| crystal | space group | method | real part of the refractive index at 589 nm with the electric field 6° off the a axis | refractive index n at 28° from [010] (λ = 589 nm) | refractive index (589 nm, 46° from c) |
|---|---|---|---|---|---|
| C₁₃H₁₃NOSe | P1̄ | r2SCAN+rVV10 shifted to the HSE06 gap | 1.79 | 1.97 | 2.23 |